- H3O⁺-assisted cleavage of the Sn–O bond by HF in water for the Sn(OH)2F-OSn(OH)3 cluster model of SnO2, 3 extra explicit H2O, [preassociated etchant] = 1 M, via initial coordination of the entering group to the metal: LC-ωPBE-D3(BJ)/SMD//B3LYP-D4 (remark: this method missed its lab check; includes the metal's uptake of water; the metal may hold too few waters; forms with a further bridge, which can be much lower, were left out) Gibbs energy of the reactant complex relative to the separated reactants (25 °C) -130.8 kJ/mol
- cleavage by aqueous HCl of the Sn–N bond in a SnF3-NHSn(OH)3 cluster modeling the oxidized surface of tin nitride, 3 extra explicit H2O, [preassociated etchant] = 1 M, via initial coordination of the entering group to the metal: r2SCAN-D4/SMD//B3LYP-D4 (remark: this method missed its lab check; includes the metal's uptake of water; the metal may hold too few waters; forms with a further bridge, which can be much lower, were left out) Gibbs energy of the reactant complex relative to the separated reactants (25 °C) -170.5 kJ/mol, Gibbs energy of the first transition state relative to the separated reactants (Sn-Cl forms, 25 °C) -134.7 kJ/mol, Gibbs energy of the intermediate relative to the separated reactants (with the bond whole and a new group other than water on the metal, 25 °C) -221.4 kJ/mol, Gibbs energy of the product complex relative to the separated reactants (25 °C) -226.0 kJ/mol
- aqueous cleavage of the Ga-O bond of Ga(OH)2(H2O)-OIn(OH)2(H2O) (a cluster model of an oxide of In, Ga, Zn or Sn, such as IGZO or ITO) by oxalic acid, with 3 extra explicit water molecules and 1 M etchant, route where the new group first attaches to the metal: r2SCAN-D4/SMD//B3LYP-D4 (remark: this method missed its lab check; includes the metal's uptake of water; the metal may hold too few waters; forms with a further bridge, which can be much lower, were left out) Gibbs energy of the reactant complex relative to the separated reactants (25 °C) -50.4 kJ/mol, Gibbs energy of the first transition state relative to the separated reactants (Ga-O forms, 25 °C) -44.5 kJ/mol, Gibbs energy of the intermediate relative to the separated reactants (with the bond whole and a new group other than water on the metal, 25 °C) -80.8 kJ/mol, Gibbs energy of the second transition state relative to the separated reactants (Ga-O breaks, 25 °C) -28.3 kJ/mol, Gibbs energy of the product complex relative to the separated reactants (25 °C) -46.0 kJ/mol
- aqueous-phase scission of the silicon–oxygen bond in Si(OSiH3)F2-OSiH3 (a molecular model for SiO2) by H3PO4, 1 M etchant, no further explicit water, associative path: ωB97M-V/C-PCM//B3LYP-D4 (remark: this method missed its lab check) Gibbs energy of the reactant complex relative to the separated reactants (25 °C) 26.3 kJ/mol, Gibbs energy of the first transition state relative to the separated reactants (Si-O forms, 25 °C) 42.8 kJ/mol, Gibbs energy of the intermediate relative to the separated reactants (adduct, 25 °C) 36.3 kJ/mol, Gibbs energy of the second transition state relative to the separated reactants (Si-O breaks and H transfer, 25 °C) 63.2 kJ/mol, Gibbs energy of the product complex relative to the separated reactants (25 °C) 44.2 kJ/mol
- neutral Si–O bond hydrolysis in Si(OH)2F–OSi(OH)3 (SiO2 cluster model) in water, extra explicit H2O: 6, medium: pure water, mechanism: associative: PBE0-D3(BJ)/SMD//B3LYP-D4 (remark: this method missed its lab check) Gibbs energy of the reactant complex relative to the separated reactants (25 °C) -13.7 kJ/mol, Gibbs energy of the first transition state relative to the separated reactants (Si-O forms, 25 °C) 26.1 kJ/mol, Gibbs energy of the first intermediate relative to the separated reactants (adduct, 25 °C) 20.9 kJ/mol, Gibbs energy of the second intermediate relative to the separated reactants (adduct, 25 °C) 32.5 kJ/mol, Gibbs energy of the third transition state relative to the separated reactants (H transfer, 25 °C) 37.3 kJ/mol, Gibbs energy of the third intermediate relative to the separated reactants (adduct, 25 °C) 39.1 kJ/mol
- aqueous-phase reaction of F⁻ with the gallium silicate model cluster SiF3–OGa(OH)2(H2O) that breaks the Si–O bond, explicit solvation by 3 further H2O, 1 mol dm⁻³ etchant, by an associative mechanism: ωB97M-V/SMD//B3LYP-D4 (remark: this method missed its lab check; includes the metal's uptake of water; the metal may hold too few waters; forms with a further bridge, which can be much lower, were left out) Gibbs energy of the reactant complex relative to the separated reactants (25 °C) -8.2 kJ/mol, Gibbs energy of the first transition state relative to the separated reactants (Si-F forms, 25 °C) 4.9 kJ/mol, Gibbs energy of the first intermediate relative to the separated reactants (adduct, 25 °C) -33.9 kJ/mol, Gibbs energy of the second transition state relative to the separated reactants (H transfer, 25 °C) -19.7 kJ/mol, Gibbs energy of the second intermediate relative to the separated reactants (adduct, 25 °C) -27.9 kJ/mol, Gibbs energy of the third transition state relative to the separated reactants (Si-O forms, 25 °C) -10.7 kJ/mol
- Si–Si oxidation in SiF3–SiH(SiH3)2 (Si cluster model) by CH3COOOH(aq), multistep oxidation in 1 M etchant with 3 extra explicit solvent waters: PBE0-D3(BJ)/SMD//B3LYP-D4 (remark: this method missed its lab check) Gibbs energy of the reactant complex relative to the separated reactants (25 °C) 30.1 kJ/mol, Gibbs energy of the first transition state relative to the separated reactants (Si-O forms and H transfer, 25 °C) 33.0 kJ/mol, Gibbs energy of the intermediate relative to the separated reactants (adduct, 25 °C) 20.0 kJ/mol, Gibbs energy of the second transition state relative to the separated reactants (2 Si-O bonds form, Si-Si breaks and O-O breaks, 25 °C) 39.3 kJ/mol, Gibbs energy of the product complex relative to the separated reactants (25 °C) -484.3 kJ/mol
- the aqueous cleavage of the Si-C bond of Si(OH)2-CH2 in the ring Si(OH)2CH2(SiH2CH2) (a cluster model of SiC or SiCO) by acid hydrolysis with H3O⁺, 3 further explicit waters, etchant at 1 mol/L, direct path with no adduct: DLPNO-CCSD(T)/CBS//B3LYP-D4 plus ωB97M-V/SMD solvation (remark: this method missed its lab check; probably too high, as the hydronium must stay beside the bond) Gibbs energy of the reactant complex relative to the separated reactants (25 °C) 36.5 kJ/mol, Gibbs energy of the transition state relative to the separated reactants (Si-O forms, Si-C breaks and H transfer, 25 °C) 122.3 kJ/mol, Gibbs energy of the product complex relative to the separated reactants (25 °C) -127.1 kJ/mol
- reaction of Sn(OH)3-OGa(OH)2(H2O) with H3PO4 in water breaking the Sn-O bond (cluster model of an In, Ga, Zn or Sn oxide such as IGZO or ITO), with 3 extra explicit water molecules and 1 M etchant, route where the new group first attaches to the metal: r2SCAN-D4/SMD//B3LYP-D4 (remark: this method missed its lab check; includes the metal's uptake of water; the metal may hold too few waters; forms with a further bridge, which can be much lower, were left out) Gibbs energy of the reactant complex relative to the separated reactants (25 °C) -89.9 kJ/mol, Gibbs energy of the first transition state relative to the separated reactants (Sn-O forms, 25 °C) -69.2 kJ/mol, Gibbs energy of the intermediate relative to the separated reactants (with the bond whole and a new group other than water on the metal, 25 °C) -123.9 kJ/mol, Gibbs energy of the second transition state relative to the separated reactants (Sn-O breaks and 2 H transfers, 25 °C) -65.9 kJ/mol, Gibbs energy of the product complex relative to the separated reactants (25 °C) -94.4 kJ/mol
- Si-Si bond oxidation step with ClO⁻(aq) for SiHF-Si on a (100)-like edge of a ten-atom cage cluster cut from bulk Si and terminated with H, multistep oxidation in 1 M etchant with 3 extra explicit solvent waters: LC-ωPBE-D3(BJ)/SMD//B3LYP-D4 (remark: this method missed its lab check) Gibbs energy of the reactant complex relative to the separated reactants (25 °C) 31.6 kJ/mol, Gibbs energy of the first transition state relative to the separated reactants (Si-O forms, 25 °C) 41.8 kJ/mol, Gibbs energy of the intermediate relative to the separated reactants (adduct, 25 °C) -1.9 kJ/mol, Gibbs energy of the second transition state relative to the separated reactants (Si-O forms, Si-Si breaks and O-Cl breaks, 25 °C) 46.5 kJ/mol, Gibbs energy of the product complex relative to the separated reactants (25 °C) -450.3 kJ/mol
- the aqueous cleavage of the Ge-Si bond of GeH2-Si on an edge of a ten-atom cage cut from silicon and capped with H, as on a (100) face, with Si elsewhere (a cluster model of SiGe) by water, 3 further explicit waters, in pure water, direct path with no adduct: ωB97M-V/C-PCM//B3LYP-D4 (remark: this method missed its lab check) Gibbs energy of the reactant complex relative to the separated reactants (25 °C) 27.6 kJ/mol, Gibbs energy of the intermediate relative to the separated reactants (with the bond broken and a new group on the center, 25 °C) 174.3 kJ/mol, Gibbs energy of the product complex relative to the separated reactants (25 °C) 55.9 kJ/mol
- the aqueous cleavage of the Si-O bond of Si(C6H5)(OH)2-OSiH3 (a cluster model of a low-k film or a silane's monolayer) by water (helped by H3PO4), 3 further explicit waters, etchant at 1 mol/L, associative path: ωB97M-V/C-PCM//B3LYP-D4 (remark: this method missed its lab check) Gibbs energy of the reactant complex relative to the separated reactants (25 °C) 33.2 kJ/mol, Gibbs energy of the first transition state relative to the separated reactants (Si-O forms, 25 °C) 75.3 kJ/mol, Gibbs energy of the first intermediate relative to the separated reactants (adduct, 25 °C) 66.1 kJ/mol, Gibbs energy of the second intermediate relative to the separated reactants (adduct, 25 °C) 91.8 kJ/mol, Gibbs energy of the product complex relative to the separated reactants (25 °C) 35.1 kJ/mol
- aqueous-phase scission of the titanium–oxygen bond in Ti(OH)3-OTi(OH)3 (a molecular model for TiO2) by HF, with 2 extra explicit water molecules and 1 M etchant, route where the new group first attaches to the metal: LC-ωPBE-D3(BJ)/SMD//B3LYP-D4 (remark: this method missed its lab check; includes the metal's uptake of water; the metal may hold too few waters; forms with a further bridge, which can be much lower, were left out) Gibbs energy of the reactant complex relative to the separated reactants (25 °C) 5.8 kJ/mol, Gibbs energy of the first transition state relative to the separated reactants (Ti-F forms, 25 °C) 24.4 kJ/mol, Gibbs energy of the intermediate relative to the separated reactants (with the bond whole and a new group other than water on the metal, 25 °C) -28.6 kJ/mol, Gibbs energy of the second transition state relative to the separated reactants (Ti-O breaks, 25 °C) 17.5 kJ/mol, Gibbs energy of the product complex relative to the separated reactants (25 °C) 0.5 kJ/mol
- the aqueous oxidation of the Si-Ge bond of Si(GeH3)2(OH)-GeH3 (a cluster model of SiGe) by H2O2 with F⁻, 3 further explicit waters, etchant at 1 mol/L, its parts already together, multistep oxidation: PBE0-D3(BJ)/SMD//B3LYP-D4 (remark: this method missed its lab check) Gibbs energy of the reactant complex relative to the separated reactants (25 °C) 3.6 kJ/mol, Gibbs energy of the first transition state relative to the separated reactants (Si-O forms and H transfer, 25 °C) 62.2 kJ/mol, Gibbs energy of the intermediate relative to the separated reactants (adduct, 25 °C) 51.2 kJ/mol, Gibbs energy of the second transition state relative to the separated reactants (Ge-O forms, Si-Ge breaks, O-O breaks and H transfer, 25 °C) 70.2 kJ/mol, Gibbs energy of the product complex relative to the separated reactants (25 °C) -414.1 kJ/mol
- aqueous oxidation of the Si-B bond of SiH2(OH)-BH3⁻ (a cluster model of boron-doped silicon) by peracetic acid with HF, 3 additional explicit water molecules, 1 M preassociated etchant, single-step oxidation: LC-ωPBE-D3(BJ)/SMD//B3LYP-D4 (remark: this method missed its lab check) Gibbs energy of the reactant complex relative to the separated reactants (25 °C) 16.8 kJ/mol, Gibbs energy of the transition state relative to the separated reactants (Si-O forms, B-O forms, Si-B breaks and O-O breaks, 25 °C) 120.2 kJ/mol, Gibbs energy of the product complex relative to the separated reactants (25 °C) -472.4 kJ/mol
- aqueous cleavage of the Si-O bond of Si(OH)3-OSO2OH (a cluster model of SiO2 in sulfuric acid) by H3PO4 with H3O⁺, associative route in 1 M pre-associated etchant with 3 extra explicit solvent waters: r2SCAN-D4/SMD//B3LYP-D4 (remark: this method missed its lab check) Gibbs energy of the reactant complex relative to the separated reactants (25 °C) -18.5 kJ/mol, Gibbs energy of the first transition state relative to the separated reactants (Si-O forms and H transfer, 25 °C) 25.9 kJ/mol, Gibbs energy of the first intermediate relative to the separated reactants (adduct, 25 °C) 15.3 kJ/mol, Gibbs energy of the second transition state relative to the separated reactants (H transfer, 25 °C) 10.1 kJ/mol, Gibbs energy of the second intermediate relative to the separated reactants (adduct, 25 °C) 6.4 kJ/mol, Gibbs energy of the third transition state relative to the separated reactants (Si-O breaks, 25 °C) 9.6 kJ/mol
- HF2⁻-induced splitting of SiF3-NHSi(CH3)3 (SiCN model cluster) at its Si–N bond under aqueous conditions, explicit solvation by 3 further H2O, 1 mol dm⁻³ etchant, by an associative mechanism: PBE0-D3(BJ)/SMD//B3LYP-D4 (remark: this method missed its lab check) Gibbs energy of the reactant complex relative to the separated reactants (25 °C) 30.8 kJ/mol, Gibbs energy of the first intermediate relative to the separated reactants (adduct, 25 °C) -6.0 kJ/mol, Gibbs energy of the second transition state relative to the separated reactants (2 H transfers, 25 °C) 6.0 kJ/mol, Gibbs energy of the second intermediate relative to the separated reactants (adduct, 25 °C) -10.5 kJ/mol, Gibbs energy of the third transition state relative to the separated reactants (Si-O forms, 25 °C) -4.4 kJ/mol, Gibbs energy of the third intermediate relative to the separated reactants (adduct, 25 °C) -36.3 kJ/mol
- OH⁻-induced splitting of SiF3-OSiH3 (SiO2 model cluster) at its Si–O bond under aqueous conditions, 1 M etchant, no further explicit water, associative path: r2SCAN-D4/SMD//B3LYP-D4 (remark: this method missed its lab check; with so few waters the separated reactants lie too high, so the etchant seems too reactive) Gibbs energy of the reactant complex relative to the separated reactants (25 °C) 13.2 kJ/mol, Gibbs energy of the intermediate relative to the separated reactants (adduct, 25 °C) -137.9 kJ/mol, Gibbs energy of the second transition state relative to the separated reactants (Si-O breaks and H transfer, 25 °C) -52.9 kJ/mol, Gibbs energy of the product complex relative to the separated reactants (25 °C) -99.0 kJ/mol
- Ga–N bond cleavage in Ga(OH)F(H2O)-NHGa(OH)2(H2O) (a cluster model of GaN) by F⁻ in aqueous solution, with 3 extra explicit water molecules and 1 M etchant, route where the new group first attaches to the metal: LC-ωPBE-D3(BJ)/SMD//B3LYP-D4 (remark: this method missed its lab check; includes the metal's uptake of water; the metal may hold too few waters; forms with a further bridge, which can be much lower, were left out) Gibbs energy of the reactant complex relative to the separated reactants (25 °C) 14.3 kJ/mol, Gibbs energy of the first transition state relative to the separated reactants (Ga-F forms, 25 °C) 30.1 kJ/mol, Gibbs energy of the intermediate relative to the separated reactants (with the bond whole and a new group other than water on the metal, 25 °C) 1.7 kJ/mol, Gibbs energy of the second transition state relative to the separated reactants (Ga-N breaks, 25 °C) 56.4 kJ/mol, Gibbs energy of the product complex relative to the separated reactants (25 °C) -17.1 kJ/mol
- cleavage of the Si–N bond of the silicon nitride cluster model SiF3-N(SiH3)2 by H3PO4 in aqueous solution, explicit solvation by 2 further H2O, 1 mol dm⁻³ etchant, by an associative mechanism: ωB97M-V/C-PCM//B3LYP-D4 (remark: this method missed its lab check) Gibbs energy of the reactant complex relative to the separated reactants (25 °C) 30.3 kJ/mol, Gibbs energy of the first transition state relative to the separated reactants (Si-O forms, 25 °C) 37.1 kJ/mol, Gibbs energy of the first intermediate relative to the separated reactants (adduct, 25 °C) 31.2 kJ/mol, Gibbs energy of the second intermediate relative to the separated reactants (adduct, 25 °C) 27.1 kJ/mol, Gibbs energy of the third transition state relative to the separated reactants (2 H transfers, 25 °C) 32.2 kJ/mol, Gibbs energy of the third intermediate relative to the separated reactants (adduct, 25 °C) 13.9 kJ/mol
- aqueous oxidation of the Ge-Ge bond of GeH3-GeH3 (a cluster model of germanium) by H2O2 with NH3, 3 additional explicit water molecules, 1 M preassociated etchant, single-step oxidation: r2SCAN-D4/SMD//B3LYP-D4 (remark: this method missed its lab check) Gibbs energy of the reactant complex relative to the separated reactants (25 °C) 26.8 kJ/mol, Gibbs energy of the transition state relative to the separated reactants (2 Ge-O bonds form, Ge-Ge breaks and O-O breaks, 25 °C) 103.9 kJ/mol, Gibbs energy of the product complex relative to the separated reactants (25 °C) -313.0 kJ/mol
- neutral In–P bond hydrolysis in In(OH)2(H2O)–PH2 (InP cluster model) in water, hydrolysis in pure water, 4 additional explicit water molecules: ωB97M-V/C-PCM//B3LYP-D4 (remark: this method missed its lab check; includes the metal's uptake of water; the metal may hold too few waters) Gibbs energy of the reactant complex relative to the separated reactants (25 °C) -23.7 kJ/mol, Gibbs energy of the intermediate relative to the separated reactants (with the bond whole and no new group other than water on the metal, 25 °C) 14.9 kJ/mol
- solution-phase oxidation of the Si-Si linkage of SiH3-SiH3 (a molecular cluster representing silicon) by Cl2 in water, oxidation in a single elementary step, 1 molar etchant, 3 more waters included explicitly: ωB97M-V/C-PCM//B3LYP-D4 (remark: this method missed its lab check) Gibbs energy of the reactant complex relative to the separated reactants (25 °C) 35.2 kJ/mol, Gibbs energy of the transition state relative to the separated reactants (Si-O forms, Si-Cl forms, Si-Si breaks, Cl-Cl breaks and 2 H transfers, 25 °C) 101.3 kJ/mol, Gibbs energy of the product complex relative to the separated reactants (25 °C) -354.1 kJ/mol
- aqueous cleavage of the Si-O bond of Si(OH)3-OSO2OH (a cluster model of SiO2 in sulfuric acid) by OH⁻ with N(CH3)4⁺, associative route in 1 M pre-associated etchant with 3 extra explicit solvent waters: ωB97M-V/SMD//B3LYP-D4 (remark: this method missed its lab check) Gibbs energy of the reactant complex relative to the separated reactants (25 °C) -142.4 kJ/mol, Gibbs energy of the first transition state relative to the separated reactants (Si-O forms, 25 °C) -104.8 kJ/mol, Gibbs energy of the intermediate relative to the separated reactants (adduct, 25 °C) -113.2 kJ/mol, Gibbs energy of the product complex relative to the separated reactants (25 °C) -149.8 kJ/mol
- aqueous-phase scission of the zirconium–oxygen bond in Zr(OH)3-OZr(OH)3 (a molecular model for ZrO2) by HF, 1 extra explicit water, etchant concentration 1 mol dm⁻³, route on which the metal binds the new group first: r2SCAN-D4/SMD//B3LYP-D4 (remark: this method missed its lab check; includes the metal's uptake of water; the metal may hold too few waters; forms with a further bridge, which can be much lower, were left out) Gibbs energy of the reactant complex relative to the separated reactants (25 °C) -22.9 kJ/mol, Gibbs energy of the first transition state relative to the separated reactants (Zr-F forms and H transfer, 25 °C) -16.1 kJ/mol, Gibbs energy of the first intermediate relative to the separated reactants (with the bond whole and a new group other than water on the metal, 25 °C) -77.5 kJ/mol, Gibbs energy of the second transition state relative to the separated reactants (H transfer, 25 °C) -31.7 kJ/mol, Gibbs energy of the second intermediate relative to the separated reactants (with the bond whole and a new group other than water on the metal, 25 °C) -69.8 kJ/mol, Gibbs energy of the product complex relative to the separated reactants (25 °C) -33.9 kJ/mol
- the aqueous cleavage of the Si-O bond of Si(CH2CH2CF3)(OH)2-OSiH3 (a cluster model of a low-k film or a silane's monolayer) by H3PO4, 3 further explicit waters, etchant at 1 mol/L, associative path: ωB97M-V/SMD//B3LYP-D4 (remark: this method missed its lab check) Gibbs energy of the reactant complex relative to the separated reactants (25 °C) 19.0 kJ/mol, Gibbs energy of the first transition state relative to the separated reactants (Si-O forms and 2 H transfers, 25 °C) 78.0 kJ/mol, Gibbs energy of the intermediate relative to the separated reactants (adduct, 25 °C) 66.0 kJ/mol, Gibbs energy of the product complex relative to the separated reactants (25 °C) 26.1 kJ/mol
- the aqueous cleavage of the Si-Si bond of Si(OH)3-SiF3 (a cluster model of silicon) by F⁻, 3 further explicit waters, etchant at 1 mol/L, associative path: ωB97M-V/C-PCM//B3LYP-D4 (remark: this method missed its lab check) Gibbs energy of the reactant complex relative to the separated reactants (25 °C) -5.1 kJ/mol, Gibbs energy of the first transition state relative to the separated reactants (Si-F forms, 25 °C) 16.9 kJ/mol, Gibbs energy of the first intermediate relative to the separated reactants (adduct, 25 °C) -23.8 kJ/mol, Gibbs energy of the second transition state relative to the separated reactants (Si-Si breaks, 25 °C) -6.8 kJ/mol, Gibbs energy of the second intermediate relative to the separated reactants (with the bond broken and a new group on the center, 25 °C) -41.2 kJ/mol, Gibbs energy of the third transition state relative to the separated reactants (Si-O forms and H transfer, 25 °C) -29.4 kJ/mol
- H3O⁺-assisted cleavage of the Si–N bond by H3PO4 in water for the Si(CH3)2(NH2)-NHSiH3 cluster model of SiCN, associative route in 1 M pre-associated etchant with 3 extra explicit solvent waters: LC-ωPBE-D3(BJ)/SMD//B3LYP-D4 (remark: this method missed its lab check) Gibbs energy of the reactant complex relative to the separated reactants (25 °C) -42.0 kJ/mol, Gibbs energy of the first intermediate relative to the separated reactants (adduct, 25 °C) -39.2 kJ/mol, Gibbs energy of the second transition state relative to the separated reactants (H transfer, 25 °C) -32.6 kJ/mol, Gibbs energy of the second intermediate relative to the separated reactants (adduct, 25 °C) -67.1 kJ/mol, Gibbs energy of the third transition state relative to the separated reactants (Si-N breaks, 25 °C) -55.8 kJ/mol, Gibbs energy of the product complex relative to the separated reactants (25 °C) -88.5 kJ/mol
- the aqueous cleavage of the Ga-O bond of Ga(OH)2(H2O)-OIn(OH)2(H2O) (a cluster model of an oxide of In, Ga, Zn or Sn, such as IGZO or ITO) by H3PO4, 3 further explicit waters, etchant at 1 mol/L, a path on which the metal first binds the new group: r2SCAN-D4/SMD//B3LYP-D4 (remark: this method missed its lab check; includes the metal's uptake of water; the metal may hold too few waters; forms with a further bridge, which can be much lower, were left out) Gibbs energy of the reactant complex relative to the separated reactants (25 °C) -92.6 kJ/mol, Gibbs energy of the first transition state relative to the separated reactants (Ga-O forms and H transfer, 25 °C) -86.2 kJ/mol, Gibbs energy of the intermediate relative to the separated reactants (with the bond whole and a new group other than water on the metal, 25 °C) -103.3 kJ/mol, Gibbs energy of the second transition state relative to the separated reactants (Ga-O breaks, 25 °C) -59.8 kJ/mol, Gibbs energy of the product complex relative to the separated reactants (25 °C) -91.7 kJ/mol
- aqueous hydrolysis of the silicon–nitrogen bond by H2O in silicon nitride modeled as the SiF3-N(SiH3)2 cluster, in water alone, 1 additional explicit solvent water, associative mechanism: r2SCAN-D4/SMD//B3LYP-D4 (remark: this method missed its lab check) Gibbs energy of the reactant complex relative to the separated reactants (25 °C) 23.1 kJ/mol, Gibbs energy of the first intermediate relative to the separated reactants (adduct, 25 °C) 13.3 kJ/mol, Gibbs energy of the second transition state relative to the separated reactants (2 H transfers, 25 °C) 52.0 kJ/mol, Gibbs energy of the second intermediate relative to the separated reactants (adduct, 25 °C) -0.8 kJ/mol, Gibbs energy of the third transition state relative to the separated reactants (Si-N breaks, 25 °C) 4.4 kJ/mol, Gibbs energy of the product complex relative to the separated reactants (25 °C) -17.8 kJ/mol
- the aqueous cleavage of the Si-O bond of SiF3-OSiH3 (a cluster model of SiO2) by acid hydrolysis with H3O⁺, 1 further explicit water, etchant at 1 mol/L, associative path: DLPNO-CCSD(T)/CBS//B3LYP-D4 plus ωB97M-V/SMD solvation (remark: this method missed its lab check; with so few waters the separated reactants lie too high, so the etchant seems too reactive) Gibbs energy of the reactant complex relative to the separated reactants (25 °C) 34.9 kJ/mol, Gibbs energy of the first transition state relative to the separated reactants (Si-O forms, 25 °C) 84.1 kJ/mol, Gibbs energy of the first intermediate relative to the separated reactants (adduct, 25 °C) 77.3 kJ/mol, Gibbs energy of the second transition state relative to the separated reactants (2 H transfers, 25 °C) 109.3 kJ/mol, Gibbs energy of the product complex relative to the separated reactants (25 °C) 59.7 kJ/mol
- Si-Si bond oxidation in an aqueous medium with HO2⁻ as the oxidant (silicon represented by a Si(OH)3-SiH2SiH3 cluster), multistep oxidation in 1 M etchant with 3 extra explicit solvent waters: ωB97M-V/SMD//B3LYP-D4 (remark: this method missed its lab check) Gibbs energy of the reactant complex relative to the separated reactants (25 °C) -18.1 kJ/mol, Gibbs energy of the first transition state relative to the separated reactants (Si-O forms, 25 °C) 10.8 kJ/mol, Gibbs energy of the intermediate relative to the separated reactants (adduct, 25 °C) -3.0 kJ/mol, Gibbs energy of the second transition state relative to the separated reactants (Si-O forms, Si-Si breaks, O-O breaks and H transfer, 25 °C) 21.1 kJ/mol, Gibbs energy of the product complex relative to the separated reactants (25 °C) -547.6 kJ/mol